Nb1 O6 Pb2 Ru1 (P4/mmm), keeping the Ba2RuNbO6 lattice | PW91 (remark: doubtful) | spin polarization near E_F -57.05 %
MnFePd6 (Fm-3m), +3% biaxial strain in the (001) plane, other dimensions held | GGA-PBE (remark: doubtful) | spin polarization near E_F -29.10 %
Mn2 P1 (P-62m), ferromagnetic order | WC | spin polarization near E_F 33.80 % | highest spin moment of any atom 2.403 Bohr magnetons [expt.: Mn2 P1 (hexagonal, P-62m): ordered moment 1.68 μB (for Mn, 4.2 K, Mn II site)]
Li1 Mn2 Te4 (Fd-3m), ferromagnetic order | GGA-PBE (remark: doubtful: the average over energy may be far from the value at the Fermi level itself, and can even change the other way) | spin polarization near E_F 53.22 %